DFT results

r2SCAN+rVV10 predicts that a free-standing (001) film of 8 cation layers cut from polar orthorhombic (Pca21) ZrO2 (polar axis c, with 1 × (OH⁻ added on the positive face and H⁺ added on the negative face) per 27 Å² cell) (remark: not checked against measurements) has a ⟨dM–O⟩ for μ_2-O at the negative polar surface of 2.01 Å, an average Bader charge of 2-fold cation-coordinated oxygen at the negatively polarized surface of -1.24 e, a ⟨dM–O⟩ for μ_3-O at the negative polar surface of 2.18 Å, an average Bader charge of 3-fold cation-coordinated oxygen at the negatively polarized surface of -1.35 e, an average cation–OH bond length for 2-fold coordinated OH on the negative polar surface of 2.19 Å and an average Bader charge qB of OH bridging 2 cations on the negatively polarised face of -0.68 e.
DFT-PBEsol predicts that rutile TiO2 with 4 Sc for Ti and 4 Ta for Ti in 8 formula units (lowest arrangement found, stress-free, space group P-421m, the ideal rutile cell's axes a ≤ b, single domain at 0 K and fixed strain) (remark: the same calculation in r2SCAN+rVV10 missed its lab check; undoped rutile TiO2 comes out much too soft) has an effective dielectric constant along the b axis over a ±1 MV/cm field range of 38.4, an induced polarisation along the b axis at 1 MV/cm of 3.31 μC cm⁻² and a b-axis energy storage density (ESD) at 1 MV/cm of 1.65 J/cm³.
PBEsol (partly with r2SCAN force constants) + T-matrix and Boltzmann transport predicts that an erbium-for-silicon substitution in 4H-CSi (4H, Si(k) site, q = -1, free-carrier scattering neglected, directionally averaged) (remark: the same calculation in r2SCAN missed its lab check on dopants that give free carriers; the defect's scattering is probably a little low; from a small supercell, whose images affect the defect strongly) has a lattice thermal conductivity (LTC) with 1 × 10^17 defects/cm^3 at T = 300 K of 421 W/m·K, a lattice thermal conductivity at 300 K for a defect concentration of 1 × 10¹⁸ cm⁻³ of 394 W/m·K, a κph (T = 300 K, n_def = 1 × 10¹⁹ cm⁻³) of 289 W/m·K and a κ_latt(300 K) at a defect concentration of 1×10²⁰ cm⁻³ of 125 W/m·K.
DFT-HSE06 predicts that Cu2LiP2 (space group I4/mmm) (r2SCAN-optimized geometry) has an a-axis ρ₀λ figure of merit in the constant-mean-free-path approximation of 17.3 ×10⁻¹⁶ Ω m², a product of bulk resistivity and electron mean free path for current along c, with constant mean free path of 17.0 ×10⁻¹⁶ Ω m² and a ρλ product (constant mean free path, from the direction-averaged conductivity) of 17.2 ×10⁻¹⁶ Ω m².
rev-vdW-DF2 gives the reaction WO2Cl2(g) + 5/3 Si3H8(g) → WSi2(s) + SiCl2(g) + 2 SiO(g) + 20/3 H2(g) (remark: this method missed its lab check, putting depositions too far uphill) an electronic energy of reaction of 1.58 eV, a Gibbs free energy of reaction at 200 °C and 1 bar partial pressure of each gas of -2.51 eV, a Gibbs free energy of reaction at 300 °C and 1 bar partial pressure of each gas of -3.28 eV and a Gibbs free energy of reaction at 400 °C and 1 bar partial pressure of each gas of -4.05 eV.
rev-vdW-DF2 gives Sn-substitutional O in freestanding ML SnO (remark: the same atoms are lower as another defect; such values missed their lab check) a charge-state transition level (1+/0) referenced to the VBM of -0.18 eV, a charge-state transition level (1+/0) under the CBM of 3.23 eV, an ε(+1/0) − E_vac of -5.77 eV, a charge-state transition level (0/1−) referenced to the VBM of 0.94 eV, a charge-state transition level (0/1−) under the CBM of 2.11 eV and an ε(0/-1) − E_vac of -4.64 eV.
B3LYP-D4/C-PCM gives the intermediate in the aqueous cleavage of the Si-H bond of Si(OH)F2-H by F⁻ (3 further explicit waters, etchant at 1 mol/L, associative path; at this point: adduct) an interatomic distance r(Si-H) for the bond to the departing group of 1.478 Å.
a collision-limit estimate on ωB97M(2)//PBE0-D3(BJ) predicts that the gas-phase reaction In(C5Me5) → In + C5Me5 (remark: not checked against measurements; spin-orbit coupling is treated only roughly) has a log10(k∞,max/s⁻¹) at 200 °C of -14.0, a log10(k∞,max/s⁻¹) at 300 °C of -8.5 and a log10(k∞,max/s⁻¹) at 400 °C of -4.6.
DFT-PBEsol gives tetragonal (P42/nmc) ZrO2 with Ti on 9.38% of the cation sites (stress-free, one quasi-random Zr29Ti3O64 cell) (remark: the same calculation in r2SCAN+rVV10 missed its lab check) a relative energy with respect to the ferroelectric Pca2_1 phase of 10.6 meV per formula unit.
ωB97M-V/SMD//B3LYP-D4 predicts that neutral hydrolysis of the P–O bond in PO(OH)2-OSi(OH)3 (a cluster model of phosphosilicate glass) in aqueous solution (3 additional explicit water molecules, pure water, associative mechanism) (remark: this method missed its lab check; the change with temperature is unreliable) has a largest free energy barrier at 80 °C measured from the reactants or any preceding minimum of 139.2 kJ/mol, a log10 of the pseudo-first-order Eyring rate constant per bond in s⁻¹ at 80 °C in pure water of -7.7, a largest free energy barrier at 160 °C measured from the reactants or any preceding minimum of 141.7 kJ/mol and a log10 of the pseudo-first-order Eyring rate constant per bond in s⁻¹ at 160 °C in pure water of -4.1.
transition-state theory on r2SCAN+rVV10 gives the reaction O-H* + CoCp(CO)2 → O-Co(CO)2* + CpH (CoCp(CO)2 = dicarbonyl(cyclopentadienyl)cobalt) on methylated a-SiO2 (SiOCH model) with 2.8 Si-CH3 and 1.4 OH per nm² (1.45 nm² supercell, gas pressure 10 Pa) (remark: this method missed its lab check on sticking probabilities; one patch of a glass that a learned potential made; the slab may have a lower form) an Arrhenius activation energy of the surface reaction starting from the adsorbed state at 250 °C of 1.73 eV, a log10 of the forward prefactor in s⁻¹ at 250 °C, with the adsorbed state as the initial state of 12.6, a log k (base 10, k in s⁻¹) for the surface reaction from the adsorbed state at 250 °C of -4.0, a log10 kr (reverse reaction, kr in s⁻¹) at 250 °C of 10.6 and a log10 of the reactive sticking coefficient at 250 °C of -15.9.
RPBE on rescaled r2SCAN geometries gives a freestanding 0.69-nm-thick (100)-oriented thin film of AsTa (space group I41md) (4-atomic-layer-thick film) (remark: this method missed its lab check on elements' work functions) a Φ of 4.62 eV.
rev-vdW-DF2 gives the Mo2N(001) slab (β phase, Mo/N termination) with MoI2 adsorbed (remark: this method missed its lab check; the program warned about an electronic state) a formation energy w.r.t. Mo(s) + HI(g) + H2(g) of -3.08 eV.
CCSD(T)//ωB97X-D3(BJ) gives the gas-phase dissociative ionization e⁻ + SnCl(NH2)3 → Sn(NH2)3⁺ + Cl + 2 e⁻ (remark: not checked against measurements; a structure keeps a stray imaginary mode) a thermochemical onset at 0 K of 10.54 eV.
DFT-HSE06 gives wurtzite AlN with B on 4.17% of the cation sites (stress-free, one quasi-random Al46B2N48 cell, single domain) (remark: not checked against measurements) a stiffness matrix element C11 of 415 GPa, a stiffness matrix element C12 of 143 GPa, a stiffness matrix element C13 of 112 GPa, a stiffness matrix element C33 of 390 GPa and a stiffness matrix element C44 of 125 GPa.
RPBE//r2SCAN+rVV10 predicts that the reaction Zr(C2H5)* + F* + C2H6(g) → Zr(C2H5)2* + HF(g) at the added Zr atom (originally bonded to 6 F) on β-ZrF4(100) with one added ZrF4 unit (1.54 nm² cell) (remark: not checked against measurements) has a reaction energy of the ligand's uptake of 2.63 eV.